Simulation summary

## ZnEt2 adsorbed on GaN(0001), with H on three in four of the top Ga atoms, coverage 0.95 per nm², reacted: split into ZnC2H5 (on H) and C2H5 (on Ga), 1 Zn-C bond opened
r2SCAN+rVV10 results
remark: not checked against measurements; the slab has an unscreened polarization field; other products may be lower
reactive adsorption energy relative to the gas-phase molecule (negative = exothermic): -2.28 eV

## HBr on AlN(0001), top Al atoms three-quarters OH-terminated and one-quarter H2O-terminated, coverage 1.00 per nm², reacted: split into Br (unbound) and H (on O), 1 Br-H bond opened
r2SCAN+rVV10 results
remark: not checked against measurements; the slab has an unscreened polarization field; the surface is metastable, as it has a lower form; other products may be lower
reactive adsorption energy relative to the gas-phase molecule (negative = exothermic): -1.13 eV

## WF6 on clean amorphous Al2O3, coverage 0.90 per nm², reacted: split into WF5 (on Al and O) and F (on Al), 1 W-F bond opened
HSE06-D3//r2SCAN+rVV10 results
remark: not checked against measurements; one small patch, and a learned potential made the glass; other products may be lower
reactive adsorption energy relative to the gas-phase molecule (negative = exothermic): -3.21 eV

## Ti(OiPr)4 adsorbed on bare TiN(111), ending in Ti, coverage 0.68 per nm², reacted: split into TiC12H27O4 (on Ti) and H (on Ti), 2 C-H bonds opened and 1 Ti-H bond formed
r2SCAN+rVV10 results
remark: this method missed its lab check; the slab's magnetism is unchecked; the slab's magnetism is probably much exaggerated; other products may be lower
reactive adsorption energy relative to the gas-phase molecule (negative = exothermic): -6.54 eV

## atomic N adsorbed on zinc-blende ZnS(110), with one H2S for each top Zn, a third of them split into SH and H, coverage 0.82 per nm², reacted: NSH2 (with H2S from the surface, on Zn)
HSE06-D3//r2SCAN+rVV10 results
remark: not checked against measurements; the surface is metastable, as it has a lower form; other products may be lower
reactive adsorption energy relative to the gas-phase molecule (negative = exothermic): -3.39 eV

## GaMe3 adsorbed on Pt(111), with a quarter layer of O in fcc hollows (2×2), coverage 0.94 per nm², reacted: split into GaCH3 (on O and Pt), CH3 (on O) and CH3 (on Pt), 2 Ga-C bonds opened
r2SCAN+rVV10 results
remark: not checked against measurements; other products may be lower
reactive adsorption energy relative to the gas-phase molecule (negative = exothermic): -3.84 eV

## SiH3(NMe2) adsorbed on bare tetragonal W2N(001), of the β-Mo2N type, coverage 0.68 per nm², reacted: split into SiC2H6N (on W) and 3 × H (on W), 3 Si-H bonds opened
r2SCAN+rVV10 results
remark: this method missed its lab check; the surface is metastable, as it has a lower form; other products may be lower
reactive adsorption energy relative to the gas-phase molecule (negative = exothermic): -4.39 eV

## acetylacetone (enol) adsorbed on bare Si(111), with adatoms and rest atoms (2×2), coverage 0.65 per nm², reacted: split into C5H7O2 (on Si) and H (on Si), 1 O-H bond opened
RPBE-D3//r2SCAN+rVV10 results
remark: the same calculation in r2SCAN+rVV10 missed its lab check; other products may be lower
reactive adsorption energy relative to the gas-phase molecule (negative = exothermic): -2.00 eV

## InMe3 adsorbed on fluorinated wurtzite ZnO(0001), with 5.6 bridging F per nm², coverage 0.92 per nm², reacted: split into InC2H6 (on F) and CH3 (on Zn), 1 In-C bond opened
rev-vdW-DF2//r2SCAN+rVV10 results
remark: not checked against measurements; the slab has an unscreened polarization field; other products may be lower
reactive adsorption energy relative to the gas-phase molecule (negative = exothermic): -1.90 eV

## atomic N adsorbed on GaAs(100)-(2×2), ending in As dimers with one H each, coverage 0.78 per nm², reacted: NH (with H from the surface, on As and Ga)
RPBE-D3//r2SCAN+rVV10 results
remark: not checked against measurements; other products may be lower
reactive adsorption energy relative to the gas-phase molecule (negative = exothermic): -4.53 eV

## DMATMS on bare IrO2(110), coverage 0.83 per nm², reacted: split into SiC4H12N (on Ir and O) and CH3 (on Ir), 1 Si-C bond opened
vdW-DF2 results
remark: the same calculation in r2SCAN+rVV10 missed its lab check; the thin slab distorts; other products may be lower
reactive adsorption energy relative to the gas-phase molecule (negative = exothermic): -4.59 eV

## H2O2 adsorbed on bare β-Si3N4(0001), coverage 0.67 per nm², reacted: split into 2 × OH (on Si), 1 O-O bond opened
rev-vdW-DF2//r2SCAN+rVV10 results
remark: not checked against measurements; the surface is metastable, as it has a lower form; other products may be lower
reactive adsorption energy relative to the gas-phase molecule (negative = exothermic): -6.20 eV

## SiHCl3 adsorbate on the (110) face of fluorinated rutile TiO2, 5.2 terminal F/nm² and 5.2 bridging F/nm², coverage 0.87 per nm², reacted: split into SiCl3 (on O) and H (on O), 1 Si-H bond opened
HSE06-D3//r2SCAN+rVV10 results
remark: not checked against measurements; electrons probably enter the slab's conduction band, so it's sensitive to the cell and method; depends on the slab's thickness; the surface is metastable, as it has a lower form; other products may be lower
reactive adsorption energy relative to the gas-phase molecule (negative = exothermic): -1.56 eV

## pyridine adsorbed on Ge(100)-(2×1), with one SH and one H on each dimer, and every SH on the same side of the row, coverage 0.78 per nm², reacted: C5H6N (with H from the surface, unbound)
HSE06-D3//r2SCAN+rVV10 results
remark: not checked against measurements; other products may be lower
reactive adsorption energy relative to the gas-phase molecule (negative = exothermic): -0.79 eV

## PH3 adsorbed on bare Re(0001), coverage 0.95 per nm², reacted: split into PH (on Re) and 2 × H (on Re), 2 P-H bonds opened
rev-vdW-DF2 results
remark: the same calculation in r2SCAN+rVV10 missed its lab check; other products may be lower
reactive adsorption energy relative to the gas-phase molecule (negative = exothermic): -3.38 eV

## AsH3 adsorbed on hydroxylated bixbyite In2O3(111) with 3.4 × 10¹⁴ bridging OH per cm², coverage 0.56 per nm², reacted: split into AsH2 (on O) and H (on O), 1 As-H bond opened
RPBE-D3//r2SCAN+rVV10 results
remark: not checked against measurements; electrons probably enter the slab's conduction band, so it's sensitive to the cell and method; other products may be lower
reactive adsorption energy relative to the gas-phase molecule (negative = exothermic): -0.63 eV